Simulation summary

We ran DFT-r2SCAN on NpIr3B2 [P6/mmm] and found that its Drude plasma energy ħΩ_p is 3.33 eV, its rms electron group velocity at EF is 4.13 ×10⁵ m/s, its resistivity–mean free path product (ρλ) is 19.8 ×10⁻¹⁶ Ω m², its ωp,min is 2.85 eV, its plasma frequency along the direction where it is highest is 4.13 eV and its electrical resistivity times electron mean free path (ρ·λ) for transport along the best axis is 12.9 ×10⁻¹⁶ Ω m².

We ran r2SCAN+rVV10 on tetragonal La₄Ni₄Bi₃Sb₅ [P-4m2, #115] and found that its Drude plasma energy ħΩ_p is 3.66 eV, its rms electron group velocity at EF is 4.57 ×10⁵ m/s, its resistivity–mean free path product (ρλ) is 18.9 ×10⁻¹⁶ Ω m², its ωp,min is 1.84 eV, its plasma frequency along the direction where it is highest is 4.29 eV and its electrical resistivity times electron mean free path (ρ·λ) for transport along the best axis is 14.2 ×10⁻¹⁶ Ω m².

When tetragonal BaCoSn₃ [I4mm, #107] is calculated with DFT-r2SCAN, the Drude plasma energy ħΩ_p is 2.35 eV, the rms electron group velocity at EF is 3.59 ×10⁵ m/s, the resistivity–mean free path product (ρλ) is 34.8 ×10⁻¹⁶ Ω m², the ωp,min is 2.03 eV, the plasma frequency along the direction where it is highest is 2.88 eV and the electrical resistivity times electron mean free path (ρ·λ) for transport along the best axis is 24.9 ×10⁻¹⁶ Ω m².

When orthorhombic SrLa₃Al₂ [Pmc2₁, #26] is calculated with DFT-r2SCAN, the Drude plasma energy ħΩ_p is 1.88 eV, the rms electron group velocity at EF is 2.20 ×10⁵ m/s, the resistivity–mean free path product (ρλ) is 32.0 ×10⁻¹⁶ Ω m², the ωp,min is 1.61 eV, the plasma frequency along the direction where it is highest is 2.29 eV and the electrical resistivity times electron mean free path (ρ·λ) for transport along the best axis is 21.3 ×10⁻¹⁶ Ω m².

When NdPd2Ge [Pnma] is calculated with DFT-r2SCAN, the Drude plasma energy ħΩ_p is 2.28 eV, the rms electron group velocity at EF is 3.13 ×10⁵ m/s, the resistivity–mean free path product (ρλ) is 31.7 ×10⁻¹⁶ Ω m², the ωp,min is 1.74 eV, the plasma frequency along the direction where it is highest is 2.52 eV and the electrical resistivity times electron mean free path (ρ·λ) for transport along the best axis is 25.8 ×10⁻¹⁶ Ω m².

We ran DFT-r2SCAN on monoclinic AgAuSn₄ [P2/m, #10] and found that its Drude plasma energy ħΩ_p is 7.08 eV, its rms electron group velocity at EF is 10.6 ×10⁵ m/s, its resistivity–mean free path product (ρλ) is 11.0 ×10⁻¹⁶ Ω m², its ωp,min is 6.61 eV, its plasma frequency along the direction where it is highest is 7.50 eV and its electrical resistivity times electron mean free path (ρ·λ) for transport along the best axis is 10.1 ×10⁻¹⁶ Ω m².

When trigonal ZrW₃Fe₈ [P3m1, #156] is calculated with DFT-r2SCAN, the Drude plasma energy ħΩ_p is 2.27 eV, the rms electron group velocity at EF is 1.65 ×10⁵ m/s, the resistivity–mean free path product (ρλ) is 19.0 ×10⁻¹⁶ Ω m², the ωp,min is 2.09 eV, the plasma frequency along the direction where it is highest is 2.36 eV and the electrical resistivity times electron mean free path (ρ·λ) for transport along the best axis is 18.0 ×10⁻¹⁶ Ω m².

When Y3Mg3PdSi2 [P-62m] is calculated with DFT-r2SCAN, the Drude plasma energy ħΩ_p is 2.44 eV, the rms electron group velocity at EF is 3.90 ×10⁵ m/s, the resistivity–mean free path product (ρλ) is 36.7 ×10⁻¹⁶ Ω m², the ωp,min is 1.70 eV, the plasma frequency along the direction where it is highest is 3.49 eV and the electrical resistivity times electron mean free path (ρ·λ) for transport along the best axis is 20.7 ×10⁻¹⁶ Ω m².

We ran DFT-r2SCAN on Ba3Sr2In2 [R-3m] and found that its Drude plasma energy ħΩ_p is 1.75 eV, its rms electron group velocity at EF is 2.64 ×10⁵ m/s, its resistivity–mean free path product (ρλ) is 44.4 ×10⁻¹⁶ Ω m², its ωp,min is 1.61 eV, its plasma frequency along the direction where it is highest is 2.00 eV and its electrical resistivity times electron mean free path (ρ·λ) for transport along the best axis is 34.3 ×10⁻¹⁶ Ω m².

When tetragonal Sc₄CoPt₃ [I4/mmm, #139] is calculated with DFT-r2SCAN, the Drude plasma energy ħΩ_p is 4.62 eV, the rms electron group velocity at EF is 5.21 ×10⁵ m/s, the resistivity–mean free path product (ρλ) is 13.0 ×10⁻¹⁶ Ω m², the ωp,min is 4.35 eV, the plasma frequency along the direction where it is highest is 4.74 eV and the electrical resistivity times electron mean free path (ρ·λ) for transport along the best axis is 13.0 ×10⁻¹⁶ Ω m².

When tetragonal YNi₄As₂ [P4₂/mnm, #136] is calculated with DFT-r2SCAN, the Drude plasma energy ħΩ_p is 2.83 eV, the rms electron group velocity at EF is 2.48 ×10⁵ m/s, the resistivity–mean free path product (ρλ) is 17.2 ×10⁻¹⁶ Ω m², the ωp,min is 2.42 eV, the plasma frequency along the direction where it is highest is 3.51 eV and the electrical resistivity times electron mean free path (ρ·λ) for transport along the best axis is 12.0 ×10⁻¹⁶ Ω m².

We ran DFT-r2SCAN on orthorhombic Sc₃RhAg [Cmcm, #63] and found that its Drude plasma energy ħΩ_p is 3.44 eV, its rms electron group velocity at EF is 3.85 ×10⁵ m/s, its resistivity–mean free path product (ρλ) is 16.8 ×10⁻¹⁶ Ω m², its ωp,min is 2.52 eV, its plasma frequency along the direction where it is highest is 3.84 eV and its electrical resistivity times electron mean free path (ρ·λ) for transport along the best axis is 13.8 ×10⁻¹⁶ Ω m².